Computed values

r²SCAN+D3(BJ)-ATM gives a RbSb₂Se₄(001) slab (P1̄, no. 2) (9.3 Å thick layer) a conduction band minimum below the vacuum level of 3.34 eV.